{"compound": "interstitial H in amorphous InGaZnO4", "system": "mean over samples", "method": "HSE06 + transition-state theory with r2SCAN prefactors", "remark": "a learned potential made the glass; the activation energy is too high, to judge by measurements", "log10 of the defect's diffusivity in cm²/s (at 100 °C, Fermi level at the conduction band minimum, with trapping at charge -1)": -19.0, "log10 of the defect's diffusivity in cm²/s (at 200 °C, Fermi level at the conduction band minimum, with trapping at charge -1)": -15.2, "log10 of the defect's diffusivity in cm²/s (at 300 °C, Fermi level at the conduction band minimum, with trapping at charge -1)": -12.8, "log10 of the defect's diffusivity in cm²/s (at 400 °C, Fermi level at the conduction band minimum, with trapping at charge -1)": -11.1}